[HSE06+BSE] CsSbO₂ (C2/c, no. 15): binding energy E_bind of the lowest momentum-direct exciton = 0.951 eV
[HSE06+BSE] LuScAs₂O₈ (I4̄m2, no. 119) (remark: doubtful): binding energy E_bind of the lowest momentum-direct exciton = 0.667 eV, refractive index at 589 nm including excitonic effects = 1.974
[HSE06+BSE] Mg2Zn3O5 (I-4m2): binding energy E_bind of the lowest momentum-direct exciton = 0.465 eV, E_opt (first bright exciton) = 2.661 eV, refractive index at 589 nm including excitonic effects = 2.045
[HSE06+BSE] wurtzite BeO (P63mc): binding energy E_bind of the lowest momentum-direct exciton = 0.921 eV, E_opt (first bright exciton) = 8.717 eV, refractive index at 589 nm including excitonic effects = 1.785; vs experimental value: exciton binding energy = 175 meV (wurtzite), refractive index = 1.719 (bromellite (wurtzite type), at 589 nm)
[G0W0+BSE] SrSc₂HfO₆ (R3̄, no. 148): binding energy E_bind of the lowest momentum-direct exciton = 0.959 eV, E_opt (first bright exciton) = 5.441 eV, refractive index at 589 nm including excitonic effects = 1.977
[HSE06+BSE] c-BN: binding energy E_bind of the lowest momentum-direct exciton = 0.338 eV, E_opt (first bright exciton) = 9.977 eV, refractive index at 589 nm including excitonic effects = 2.197; vs experimental value: refractive index = 2.117 (zincblende, nominally at 540-590 nm); BN (hexagonal, P63/mmc): exciton binding energy = 130 meV
[HSE06+BSE] SrMgZn₂F₈ (Cmmm, no. 65), biaxial ε_∥ = +2.4%, (001) plane: binding energy E_bind of the lowest momentum-direct exciton = 2.012 eV, refractive index at 589 nm including excitonic effects = 1.532
[HSE06+BSE] Sc₂SrSnO₆ (R3, no. 146): binding energy E_bind of the lowest momentum-direct exciton = 0.585 eV, refractive index at 589 nm including excitonic effects = 2.085
[HSE06+BSE] NaScS₂ (R3m, no. 160): binding energy E_bind of the lowest momentum-direct exciton = 0.518 eV, E_opt (first bright exciton) = 3.058 eV, refractive index at 589 nm including excitonic effects = 2.727
[HSE06+BSE] CaLa2TiO6 (R-3) (remark: doubtful): binding energy E_bind of the lowest momentum-direct exciton = 0.926 eV, E_opt (first bright exciton) = 4.148 eV, refractive index at 589 nm including excitonic effects = 2.184
[HSE06+BSE] LaInF₆ (Fm3̄m, no. 225), biaxial ε_∥ = +2%, (001) plane (remark: doubtful): binding energy E_bind of the lowest momentum-direct exciton = 2.493 eV, E_opt (first bright exciton) = 5.840 eV, refractive index at 589 nm including excitonic effects = 1.472
[HSE06+BSE] Zr3GeO8 (I-42m), +1.5% shear strain between [001] and [110]: binding energy E_bind of the lowest momentum-direct exciton = 0.561 eV, E_opt (first bright exciton) = 5.495 eV, refractive index at 589 nm including excitonic effects = 2.236
[HSE06+BSE] KHBr2 (C2/c), on the lattice of KHI2: binding energy E_bind of the lowest momentum-direct exciton = 1.515 eV, E_opt (first bright exciton) = 4.211 eV, refractive index at 589 nm including excitonic effects = 1.762
[HSE06+BSE] TlNbO₄ (Pnc2, no. 30): binding energy E_bind of the lowest momentum-direct exciton = 0.412 eV, refractive index at 589 nm including excitonic effects = 2.548
[HSE06+BSE] Ca₂MoO₅ (C2, no. 5), pressure: 9 GPa: binding energy E_bind of the lowest momentum-direct exciton = 1.728 eV, E_opt (first bright exciton) = 3.478 eV, refractive index at 589 nm including excitonic effects = 2.084
[HSE06+BSE] AlNbO₄ (I4̄m2, no. 119), +2% (001) biaxial strain, out-of-plane dimension fixed: binding energy E_bind of the lowest momentum-direct exciton = 0.541 eV, E_opt (first bright exciton) = 2.693 eV, refractive index at 589 nm including excitonic effects = 2.317